Computed values

substitutionally N-doped HfS₂ (P-3m1, 2.08% of S sites, 6.2×10²⁰ cm⁻³), bulk layered phase, periodic dopants (q = 0), cell fixed to the undoped r2SCAN+rVV10 lattice | r2SCAN on r2SCAN+rVV10 geometries (remark: not checked against measurements) | change in the hole Fermi energy due to spin-orbit coupling (measured down from the valence band edge, rigid-band undoped host, same hole count): 0.000 eV